Computed values

crystal; symmetry; case; theory; result; expt.
fluorite-type nickel disilicide; -; -; DFT (PBEsol); a-axis lattice constant 5.391 Å; a = 5.395 Å (fluorite)
SnGeSSe; R3m, no. 160; (11-20)-oriented surface, 6.0 Å film; DFT (PBE); ionisation energy 4.82 eV; -
TaPb2ScO6; Amm2, no. 38; antimony at the lead position, 1 in 6; DFT (PBE); substitution energy 1.79 eV; -
rhombohedral indium monoselenide; -; nanosheet, 2 layers; rev-vdW-DF2; computed direct band gap 1.013 eV; bulk InSe (rhombohedral, R3m): smallest direct gap = 1.35 eV